| compound | system | theory | remark | median site energy of the other sites relative to the most stable site [eV] |
|---|---|---|---|---|
| added sulfur atom in amorphous W2N | mean over cells | r2SCAN on a learned potential's geometries | a learned potential made the glass; too high, as those sites weren't relaxed in DFT | 3.46 |